Computed values

Formula, Space group, Functional, Calculated band-gap energy [eV]
MgHfO3, R3c, HSE06@PBE, 7.03